| Crystal | Case | Theory | Remark | Preferred charge state in the p-type limit (Fermi level at the In$_{0.5}$Ga$_{0.5}$As VBM) [e] | Favored charge state under n-type-limit conditions, E$_F$ = E$_C$ of In$_{0.5}$Ga$_{0.5}$As [e] |
|---|---|---|---|---|---|
| In vacancy near the heterointerface of In$_{0.5}$Ga$_{0.5}$As grown pseudomorphically on InP(001) | 0.8 Å deep in InP from interface 1, site coordinated by 2 As and 2 P | TASK | one site in one model; shallow levels aren't counted; the defect moves or rebonds away from this site | 1 | -3 |